Formula, Symmetry, Case, Method, Remark, Result
[Ru(C2H3O2)2(H2O)4] species in an aqueous medium, -, "octahedral, singlet, ligand bound by 2 carboxyl O; ligand, in any protonation state: acetate", B3LYP-D4/C-PCM with no outer waters, -, internuclear distance between the most positively charged H and the O bonded to it 0.972 Å; zero-point vibrational energy (ZPVE) 531.5 kJ mol⁻¹; CN_Ru 6
bare W(110), -, "reaction Me* → CH2* + H* (ligand's decomposition on a metal; following CH4 → Me* + H), 1.13 nm² cell", rev-vdW-DF2//r2SCAN+rVV10, -, "activation energy barrier (E_a) 0.57 eV; reverse barrier height E_b,rev 0.87 eV"
"OH-covered monoclinic HfO2(-111) (2.3 terminal OH nm⁻², 2.3 bridging OH nm⁻²)", -, "band of the bend of OH bonded to Hf (one mode per cell) at the reacting site before the step O-H* + Si(nPr)Cl3 → O-Si(nPr)Cl2* + HCl, cell covering 1.3 square nanometres", DFT (PBEsol), "not checked against measurements; rough, from few k-points", in-plane IR intensity per cell (x + y) 74 km/mol
"layered hexagonal (held flat) AlN with Mg on 12.5% of the cation sites and Hf on 12.5% of the cation sites, with the dopants filling adjacent basal planes in turn", -, fully relaxed Al36Mg6Hf6N48 supercell, r2SCAN+rVV10, not checked against measurements, lattice constant a 3.411 Å; c-axis lattice constant 4.193 Å
the reaction HfH(cyclo[CCHCHCHCH])CpCl* → HfH(cyclo[CCHCHCHCH])Cl* + (Cp)* on Hf/N-terminated HfN(100), -, -, RPBE//rev-vdW-DF2, this method puts whole depositions too far uphill, reaction energy with each species adsorbed separately -0.16 eV
wurtzite GaN, P63mc, "Ca on Ga's site next to interstitial F, charge -2, atom: N with 3 Ga at 1.86 to 1.92 Å and 1 Ca at 2.29 Å, 2.3 Å from the defect", r2SCAN meta-GGA, -, ground-state Bader charge of N -1.67 e; Δq_Bader(N) relative to the pristine bulk -0.06 e
bare Cu(110) slab, -, "surface Cu atom (bonded to H and 7 Cu; level with the adsorbate-free surface's top heavy atom; one of 2 alike) beside the adsorbed product of the step H2O → OH* + H* (H2O dissociates at a bond to H), adsorbed at an areal density of 0.93/nm²", RPBE ΔSCF on r2SCAN+rVV10 geometries, the product may have lower forms, "Cu 2p3/2 BE (vs. E_F, one-point calibration to experiment) 932.60 eV; E_B(Cu 2p3/2) − E_B(substrate Cu 2p3/2) -0.21 eV"
amorphous In-Ga mixed oxide with a molar In-to-Ga ratio of 1:2, -, "O atom (bonded to 4 Ga; 3.60 Å from the defect) at interstitial H (charge +1; as a hydroxyl; nearest metals Ga at 2.3 Å, Ga at 2.7 Å, In at 2.7 Å, Ga at 2.8 Å and Ga at 2.9 Å)", r2SCAN meta-GGA, "not checked against measurements; a learned potential made the glass; includes a lasting rearrangement of the glass; without the cell's charged background, about 0.2 eV higher per unit of positive charge; with the core hole its sign may differ", "initial-state O 1s core-level binding energy shift relative to the O average in the defect-free film 0.65 eV; O 1s binding energy shift in the initial-state approximation, relative to the same atom without the defect -0.10 eV"